DFT results

When Tc on Si's site in 4H-SiC (P63mc) (4H polytype, charge 0, spin 1/2, on the quasi-cubic site of Si, about C1 symmetry, nucleus: Si with 4 C at 1.87 to 1.89 Å, 3.12 Å from the atom with the most spin) is calculated with PBEsol on HSE06 geometries (remark: the isotropic part lacks core polarization), the ²⁹Si a_iso is -37.8 MHz and the anisotropic HF interaction constant b for ²⁹Si (defined by A∥ = a + 2b) is -3.22 MHz. When interstitial oxygen near the interface between SiO2 and Si(111) (0.7 Å from interface 1 into the Si, q = 0: bonded to 2 Si, q = -2: bonded to 2 Si) is calculated with HSE06 (remark: one site in one model; its rebonding leaves an atom further out short of a bond; this method missed its lab check), the isotropic hyperfine coupling constant A_iso of the 29Si nucleus with the most spin density, charge state -1 is -268.7 MHz.